Computed values

Q: What does r2SCAN with HSE06 band edges give for a silver interstitial defect (Agᵢ) in 4H-SiC (P6₃mc, #186) (remark: a lower state may be missing)?
A: The upper limit of the stable charge-state range is 2 e and the minimum stable charge q_min is 0.00 e.